| crystal | case | theory | remark | fluorine binding energy (> 0 if bound) relative to the interstitial 5.1 Å within GaN, E_F at the CBM of GaN [eV] |
|---|---|---|---|---|
| •N≡Ga3 dangling bond with an added F, near the interface of Al2O3 on GaN(0001) | 1.3 Å into the GaN from interface 2, the N face, (000-1), of GaN against Al2O3 | DFT-HSE06 | one site in one model; the site was built around H, so may be tight; a lower structure may be missing; the passivant doesn't stay bonded at the defect; the defect moves or rebonds away from this site; its depth differs with its charge; not checked against measurements | 1.66 |